{"formula": "VTi2NaO6", "sg": "C2/m, #12", "case": "element: Na", "xc": "r²SCAN+U", "average binding energy of the Na atoms [eV atom⁻¹]": 2.29, "average voltage for full Na extraction [V]": 2.29, "Na-induced volumetric strain with respect to the empty framework [%]": 2.1, "E_hull of the fully Na-depleted phase (that phase excluded from the hull) [meV per atom]": 32, "strain ε_max on complete Na removal [%]": 2.0}
{"formula": "Na4V2(PO4)3", "sg": "R-3c", "case": "element: Na", "xc": "DFT (r2SCAN)", "average binding energy of the Na atoms [eV atom⁻¹]": 2.82, "average voltage for full Na extraction [V]": 2.82, "Na-induced volumetric strain with respect to the empty framework [%]": 12.7, "E_hull of the fully Na-depleted phase (that phase excluded from the hull) [meV per atom]": 26, "theoretical specific energy as a cathode material for sodium batteries [Wh/kg]": 631}
{"formula": "MoNi3Sr3Na9F24", "sg": "P1, #1", "case": "element: Na", "xc": "DFT (r2SCAN)", "average binding energy of the Na atoms [eV atom⁻¹]": 4.31, "average voltage for full Na extraction [V]": 4.31, "Na-induced volumetric strain with respect to the empty framework [%]": 19.3, "E_hull of the fully Na-depleted phase (that phase excluded from the hull) [meV per atom]": 45, "theoretical specific energy as a cathode material for sodium batteries [Wh/kg]": 868}
{"formula": "sodium cobalt pyrophosphate", "sg": "P-1, #2", "case": "element: Na", "xc": "DFT (r2SCAN)", "average binding energy of the Na atoms [eV atom⁻¹]": 3.99, "average voltage for full Na extraction [V]": 3.99, "Na-induced volumetric strain with respect to the empty framework [%]": 17.5, "E_hull of the fully Na-depleted phase (that phase excluded from the hull) [meV per atom]": 52, "theoretical specific energy as a cathode material for sodium batteries [Wh/kg]": 767}
{"formula": "NaMgMnP2O8", "sg": "Cm, #8", "case": "element: Na", "xc": "r²SCAN+U", "average binding energy of the Na atoms [eV atom⁻¹]": 3.68, "average voltage for full Na extraction [V]": 3.68, "Na-induced volumetric strain with respect to the empty framework [%]": 14.4, "E_hull of the fully Na-depleted phase (that phase excluded from the hull) [meV per atom]": 24, "average deinsertion voltage Vav (100% of Na removed) [V]": 3.68}
{"formula": "Na3Ni2S2O8F3", "sg": "Fmm2, #42", "case": "element: Na", "xc": "DFT (r2SCAN)", "average binding energy of the Na atoms [eV atom⁻¹]": 5.14, "average voltage for full Na extraction [V]": 5.14, "Na-induced volumetric strain with respect to the empty framework [%]": 10.3, "E_hull of the fully Na-depleted phase (that phase excluded from the hull) [meV per atom]": 170, "theoretical specific energy as a cathode material for sodium batteries [Wh/kg]": 949}
{"formula": "TiNiNa2O4", "sg": "Pmma, #51", "case": "element: Na", "xc": "r²SCAN+U", "average binding energy of the Na atoms [eV atom⁻¹]": 3.64, "average voltage for full Na extraction [V]": 3.64, "Na-induced volumetric strain with respect to the empty framework [%]": 23.0, "E_hull of the fully Na-depleted phase (that phase excluded from the hull) [meV per atom]": 224, "theoretical specific energy as a cathode material for sodium batteries [Wh/kg]": 901}
{"formula": "VNiNa2F7", "sg": "Imma, #74", "xc": "DFT (r2SCAN)", "average binding energy of the Na atoms [eV atom⁻¹]": 4.07, "Na-induced volumetric strain with respect to the empty framework [%]": 11.6, "average voltage for full Na extraction [V]": 4.07, "E_hull of the fully Na-depleted phase (that phase excluded from the hull) [meV per atom]": 43, "hull distance of the fully Na-depleted structure [meV per atom]": 43}
{"formula": "FeNaSiF7", "sg": "Imma, #74", "case": "element: Na", "xc": "DFT (r2SCAN)", "average binding energy of the Na atoms [eV atom⁻¹]": 3.71, "average voltage for full Na extraction [V]": 3.71, "Na-induced volumetric strain with respect to the empty framework [%]": 17.9, "E_hull of the fully Na-depleted phase (that phase excluded from the hull) [meV per atom]": 65, "average deinsertion voltage Vav (100% of Na removed) [V]": 3.71}